crystal; symmetry; system; method; remark; core-level Sb 3d binding-energy shift (relative to Sb on Si's site at charge +1) [eV]; initial-state part of the Sb 3d shift (relative to Sb on Si's site at charge +1) [eV]; final-state (screening) part of the Sb 3d shift (relative to Sb on Si's site at charge +1) [eV]
β-Si3N4; P63/m; Sb on N's site, charge 0, on the N site with 3 Si at 1.73 to 1.74 Å, atom: Sb with 4 Si at 2.34 to 2.91 Å and 4 N at 2.83 to 2.88 Å, part of the defect; r2SCAN ΔSCF; such values missed their lab check, which had only other elements; -4.39; -4.05; -0.34